First-principles data

The (100) facet of BeP2O6 in C222_1, #20 (outermost layer half a layer of O, subsurface half a layer of P, 2 O, half a layer of O and Be2P) was studied in DFT (r2SCAN), where its outward relaxation of surface O atoms relative to the slab center equals 0.96 Å.

Within DFT (r2SCAN), the (10-1) facet of double perovskite Sr2YSbO6 (outermost layer O, subsurface O and O) is found to have an outward relaxation of surface O atoms relative to the slab center of -0.36 Å.

The (001) facet of Ca2Pd2Ag in Immm, #71 (outermost layer Ca, subsurface Pd2Ag) was studied in DFT (r2SCAN), where its outward relaxation of surface Ca atoms relative to the slab center equals -0.19 Å.

The (100) surface of ZrSb in P213 (ending in ZrSb over ZrSb) was studied in DFT (r2SCAN), where its outward relaxation of surface Sb atoms relative to the slab center equals 0.28 Å and its outward relaxation of surface Zr atoms relative to the slab center equals -0.23 Å.

The (011) facet of Rb3PO4 in Pnma, #62 (outermost layer Rb, subsurface Rb and O) was studied in DFT (r2SCAN), where its outward relaxation of surface Rb atoms relative to the slab center equals -0.42 Å.

The (110) surface of BaCa4Cu2N4 in P4/ncc (ending in half a plane of Ba over CuN2) was studied in DFT (r2SCAN), where its outward relaxation of surface Ba atoms relative to the slab center equals -0.08 Å.

Within DFT (r2SCAN), the (10-11) facet of YNiAl4Ge2 in R-3m, #166 (outermost layer half a layer of Y, subsurface Al) is found to have an outward relaxation of surface Y atoms relative to the slab center of -0.20 Å.

Within DFT (r2SCAN), the (100) facet of Gd2Cu2Cd in P4/mbm, #127 (outermost layer Gd, subsurface Cu) is found to have an outward relaxation of surface Gd atoms relative to the slab center of -0.12 Å.

The (100) surface of Cs2PSe5 in P-1 (ending in Se over Cs) was studied in r2SCAN+rVV10, where its outward relaxation of surface Se atoms relative to the slab center equals -0.12 Å.

The (110) facet of ZrCo4Zn in F-43m, #216 (outermost layer half a layer of Co, subsurface ZrCo2Zn) was studied in DFT (r2SCAN), where its outward relaxation of surface Co atoms relative to the slab center equals -0.14 Å.

Within DFT (r2SCAN), the (001) surface of CsB5O8 in P21/c (ending in half a plane of O over 2 O, half a plane of B, B, half a plane of B, half a plane of O and O) is found to have an outward relaxation of surface O atoms relative to the slab center of 0.00 Å.

Within DFT (r2SCAN), the (132) facet of MnFe5Al6 in Cmmm, #65 (outermost layer MnFe5Al6, subsurface MnFe5Al6) is found to have an outward relaxation of surface Al atoms relative to the slab center of 0.18 Å, an outward relaxation of surface Fe atoms relative to the slab center of -0.13 Å and an outward relaxation of surface Mn atoms relative to the slab center of 0.09 Å.

Within r2SCAN+rVV10, the (1-11) facet of AgP15 in P-1, #2 (outermost layer 3 P, subsurface 3 P and 3 P) is found to have an outward relaxation of surface P atoms relative to the slab center of -0.04 Å.

Within DFT (r2SCAN), the (100) facet of CoNiSi4 in P4/mmm, #123 (outermost layer half a layer of NiSi2, subsurface CoSi2) is found to have an outward relaxation of surface Ni atoms relative to the slab center of -0.06 Å and an outward relaxation of surface Si atoms relative to the slab center of -0.14 Å.

The (010) facet of TaCo2B in P2_1/c, #14 (outermost layer 2 Co, subsurface TaB) was studied in DFT (r2SCAN), where its outward relaxation of surface Co atoms relative to the slab center equals -0.08 Å.

Within DFT (r2SCAN), the (100) surface of FeAsS in P21/c (ending in S over Fe) is found to have an outward relaxation of surface S atoms relative to the slab center of -0.12 Å.

Within DFT (r2SCAN), the (100) facet of perovskite SrTaO2N (outermost layer O, subsurface SrTaN) is found to have an outward relaxation of surface O atoms relative to the slab center of -0.19 Å.

Within DFT (r2SCAN), the (120) surface of wurtzite-stannite Cu2CdGeS4 in Pmn21 (ending in Ge over CuS) is found to have an outward relaxation of surface Ge atoms relative to the slab center of -0.83 Å.

Within DFT (r2SCAN), the (101) facet of scheelite-type CaZnF4 (outermost layer F, subsurface Ca) is found to have an outward relaxation of surface F atoms relative to the slab center of 0.12 Å.

The (101) facet of Ba2O in P4/nmm, #129 (outermost layer Ba, subsurface O) was studied in r2SCAN+rVV10, where its outward relaxation of surface Ba atoms relative to the slab center equals 0.08 Å.

The (111) facet of Cr3GaC in Pm-3m, #221 (outermost layer half a layer of C, subsurface Cr3Ga) was studied in DFT (r2SCAN), where its outward relaxation of surface C atoms relative to the slab center equals -0.07 Å.

Within DFT (r2SCAN), the (100) facet of L21 Ir2MnGa (outermost layer half a layer of MnGa, subsurface 2 Ir) is found to have an outward relaxation of surface Ga atoms relative to the slab center of -0.22 Å and an outward relaxation of surface Mn atoms relative to the slab center of -0.03 Å.

Within DFT (r2SCAN), the (010) surface of TiMnSi2 in Pbam (ending in half a plane of Mn over 2 Ti) is found to have an outward relaxation of surface Mn atoms relative to the slab center of 0.06 Å.

The (001) facet of SmAsS in Pnma, #62 (outermost layer As, subsurface SmS) was studied in DFT (r2SCAN), where its outward relaxation of surface As atoms relative to the slab center equals -0.18 Å.